LiBa$_{2}$CuAs$_{2}$ in P$\bar{6}$m2 / GGA-PBEsol / conduction-band effective mass 0.63 m_0
C10HgMn2O10 in P-1 / r²SCAN+rVV10 (remark: doubtful) / conduction-band effective mass 3.68 m_0
In3Al2P4As in R3m / LAK / conduction-band effective mass 0.39 m_0
auric chloride in P2$_{1}$/c, (001)-plane biaxial strain: -1% / DFT-LDA / conduction-band effective mass 2.31 m_0